Within DD-PBE0 on HSE06 geometries, Cu on Si's site in 4H-SiC (space group P63mc) (4H polytype, charge 0, spin 3/2, on the hexagonal site of Si, about C3v symmetry, nucleus: Cu with 4 C at 2.01 to 2.02 Å, part of the defect and with the most spin) (remark: transition-metal guests' couplings missed their lab check; much of the isotropic part may be the PAW potential's error; the orbital term is left out, and may be large) is found to have an isotropic ⁶³Cu hyperfine coupling a of -131 MHz.
A defect pair of a missing Ga atom and a substitutional Si impurity at the Ga site (V_Ga–Si_Ga) in GaN (charge +1, spin 3/2, about C1 symmetry, nucleus: N with 3 Ga at 1.92 to 1.94 Å, 3.6 Å from the atom with the most spin, mean of 2 alike) was studied in DFT-HSE06 (remark: a state with opposed spins is lower; the ground state is unsure), where its net p spin on the atom (in its PAW sphere) equals 0.546 electrons.
SiH3OC(CH3)(CHC(CH3)(O)) adsorbed on the Ru(10-11) surface was studied in detailed balance with unit sticking on r2SCAN+rVV10//rev-vdW-DF2 (remark: the same calculation in rev-vdW-DF2 missed its lab check on binding energies; a lower, chelated state may have been missed; some starts fell apart, so it may be short-lived), where its log10 of the desorption rate constant in s⁻¹ (200 °C) equals 3.4, its log10 of the desorption rate constant in s⁻¹ (300 °C) equals 5.9 and its log10 of the desorption rate constant in s⁻¹ (400 °C) equals 7.6.
F ligand loss on Al/Rh-terminated RhAl(110) (Al(CH3CH(CH2)CH3)F2* → Al(CH3CH(CH2)CH3)F* + F*) was studied in harmonic transition-state theory on rev-vdW-DF2 (remark: this method missed its lab check on barriers), where its log10 of the forward rate constant in s⁻¹ (200 °C) equals 6.4, its log10 of the forward rate constant in s⁻¹ (300 °C) equals 7.7, its log10 of the forward rate constant in s⁻¹ (400 °C) equals 8.6, its log10 of the backward rate constant in s⁻¹ (300 °C, per site at unit coverages) equals 11.8 and its log10 of the reaction probability per collision from the gas (300 °C) equals 0.0.